DFT-PBE gives ordered RuP0.5As0.5 [Pmc2_1, No. 26] a unit-cell edge length a of 3.208 Å, a unit-cell parameter b of 6.474 Å, a c of 5.676 Å, a calculated density of 8.679 g/cm^3, a mean distance to the closest neighbouring atom of 2.330 Å and a closest atom–atom distance of 2.263 Å. DFT-r2SCAN gives substitutional Hf on the Sc site in O8 Sc1 Ta2 Y1 [P2, No. 3] (1 in 4) a unit-cell edge length a of 4.979 Å, a unit-cell parameter b of 5.656 Å, a c of 5.191 Å, a mean dopant-site bond length (CN = 6) of 2.117 Å and a relative change in volume per atom of -0.159 %. DFT-PBEsol predicts that substitutional Sr on the K site in high-pressure rhombohedral KO3Cl (1 in 7) has a unit-cell edge length a of 5.663 Å, a c of 8.467 Å, a mean dopant-site bond length (CN = 9) of 2.697 Å and a relative change in volume per atom of -3.269 %. r2SCAN+D3(BJ) gives InGa3Se4 [P21/m] a unit-cell edge length a of 6.624 Å, a unit-cell parameter b of 3.813 Å, a c of 16.34 Å, a calculated density of 5.150 g/cm^3, a mean distance to the closest neighbouring atom of 2.472 Å and a cell angle beta (conventional cell) of 90.08 degrees. DFT-PBE predicts that substitutional As on the S site in ordered ZnS0.5Se0.5 [P3m1, No. 156] (under +1% of biaxial strain in the (0001) plane, 1 in 9) has a unit-cell edge length a of 3.985 Å, a c of 6.474 Å, a mean dopant-site bond length (CN = 4) of 2.422 Å and a relative change in volume per atom of 0.484 %. DFT-PBEsol gives Al9 Nb2 Ti1 [C2/m, No. 12] a unit-cell edge length a of 9.387 Å, a unit-cell parameter b of 3.817 Å, a c of 11.47 Å, a calculated density of 4.218 g/cm^3, a mean distance to the closest neighbouring atom of 2.696 Å and a cell angle beta (conventional cell) of 114.1 degrees. DFT-PBE predicts that GeSnSTe [R3m] has a unit-cell edge length a of 4.173 Å, a c of 21.50 Å, a calculated density of 5.395 g/cm^3, a mean distance to the closest neighbouring atom of 2.804 Å and a closest atom–atom distance of 2.757 Å. DFT-PBE predicts that Na2 Nb1 O6 Ta1 [R-3, No. 148] has a unit-cell edge length a of 5.541 Å, a c of 13.71 Å, a calculated density of 5.681 g/cm^3, a mean distance to the closest neighbouring atom of 2.080 Å and a closest atom–atom distance of 1.990 Å.